First-principles data

Task: estimate the LDA result for monoclinic K5H3F2(010) (#12) (t_film = 7.7 Å) (remark: doubtful: it includes the strain energy of another functional's geometry).
Answer: surface energy 0.41 J/m²

Q: What does HSE06 give for monoclinic LaInO3(010) (#11) (t_film = 6.1 Å)?
A: The surface energy is 0.88 J/m².

Task: estimate the r2SCAN result for orthorhombic SrInP(100) (#62) (t_film = 14.8 Å).
Answer: surface energy 0.82 J/m²

Q: What does LDA give for rock-salt InSe(001) (t_film = 14.5 Å) (remark: doubtful: it includes the strain energy of another functional's geometry)?
A: The surface energy is 0.41 J/m².

Task: estimate the HSE06 result for orthorhombic Rh2Ge(100) (#62) (t_film = 8.1 Å) (remark: doubtful: it includes the strain energy of another functional's geometry).
Answer: surface energy 1.93 J/m²

Q: What does MACE-MPA-0 (machine-learned potential) give for tetragonal In4AlN5(100) (#119) (t_film = 6.9 Å) (remark: doubtful: the cells may differ in a second way, such as a distortion that only some of them made, so their differences needn't come from the stated change)?
A: The surface energy is 1.36 J/m².

Q: What does HSE12s give for tetragonal Ti6C2N(100) (#136) (t_film = 9.9 Å) (remark: doubtful: it includes the strain energy of another functional's geometry)?
A: The surface energy is 3.05 J/m².

Task: estimate the r2SCAN+rVV10 result for the (100) surface of Sc4RuCo (I422) (6.3 Å film).
Answer: surface energy 1.39 J/m²

Task: estimate the PBEsol result for tetragonal Zr2Ti2BiSb(100) (#107) (t_film = 6.0 Å).
Answer: surface energy 1.72 J/m²

Task: estimate the HSE06 result for orthorhombic PdNi3B2(110) (#42) (t_film = 3.7 Å) (remark: doubtful: it includes the strain energy of another functional's geometry).
Answer: surface energy 1.74 J/m²

Q: What does r2SCAN+SOC give for rhombohedral Zr4C3P(11-20) (#166) (t_film = 5.1 Å) (remark: doubtful: it includes the strain energy of another functional's geometry)?
A: The surface energy is 2.90 J/m².

Q: What does PET-MAD-S 1.6 (machine-learned potential) give for rhombohedral Pd7Ag6(10-11) (#166) (t_film = 4.4 Å)?
A: The surface energy is 1.25 J/m².

Task: estimate the r2SCAN result for tetragonal Ta4MnSi(101) (#124) (t_film = 7.8 Å).
Answer: surface energy 2.69 J/m²

Task: estimate the optB88-vdW result for WC-type TaN(11-20) (t_film = 4.4 Å) (remark: doubtful: it includes the strain energy of another functional's geometry).
Answer: surface energy 3.50 J/m²

Task: estimate the r2SCAN result for hexagonal LaPtAs(11-20) (#187) (t_film = 10.8 Å).
Answer: surface energy 1.21 J/m²

Q: What does MACE-MPA-0 (machine-learned potential) give for Nb7Fe6 mu phase(10-11) (t_film = 12.6 Å)?
A: The surface energy is 2.39 J/m².